- orthorhombic Ru3Er2Ge5(1 0 1) slab [Ibam, no. 72], Ru-terminated, with Ge beneath: DFT (r2SCAN) shift of the outer Ru atoms toward the vacuum, relative to the slab midplane -0.30 Å
- Ni, diffusion of the Pd_Ni-V_Ni complex: DFT (r2SCAN) migration barrier for 3D diffusion 1.23 eV, highest solute-jump saddle-point energy E_sp 1.23 eV, E_a for diffusion 2.59 eV, energy required to form a vacancy 1.52 eV, solute-vacancy binding energy (positive = attractive) 0.15 eV
- monoclinic C9H6CrO3 [P21/m, no. 11], hydrogen monovacancy, site 4f at 0.47 0.14 0.86: r²SCAN+rVV10 with HSE06 band edges (0/1-) charge transition level above the VBM 2.68 eV, (0/1-) charge transition level below the CBM 1.50 eV
- trigonal Mg2SrN2 [P-3m1, no. 164], substitutional carbon impurity at the nitrogen site: r²SCAN with HSE06 band edges number of unpaired spins in charge state +3 0.00, number of unpaired spins in charge state +2 1, number of unpaired spins in charge state +1 2, number of unpaired spins in charge state 0 1, number of unpaired spins in charge state -1 0.00
- GaN, complex of a nitrogen self-interstitial and a nitrogen self-interstitial: DFT (r2SCAN) (remark: at or just beyond a band edge in HSE06) (0/1-) charge transition level above the VBM 2.61 eV
- monoclinic Al2CaO4 [P21/m, no. 11], aluminum self-interstitial, in the growth that favours it most: r²SCAN with HSE06 band edges ΔE_f(q = +3) with the Fermi energy at the VBM -6.57 eV, ΔE_f(q = +2) with the Fermi energy at the VBM -3.41 eV, ΔE_f(q = +1) with the Fermi energy at the VBM 0.65 eV, ΔE_f(q = 0) with the Fermi energy at the VBM 6.68 eV, ΔE_f(q = -1) with the Fermi energy at the VBM 13.26 eV
- Si, complex of boron at a substitutional site and a copper interstitial: hybrid DFT (HSE06) binding energy of the complex ((B_Si–Cu_i)^{0} from B_Si^{1-} + Cu_i^{1+}, positive if bound) 0.51 eV
- monoclinic Ir3Ta2MgSb3 [Cc, no. 9], small electron polaron: DFT (r2SCAN) (remark: no self-trapped carrier was found) energy gain of the trapped state over the delocalized state 0.00 eV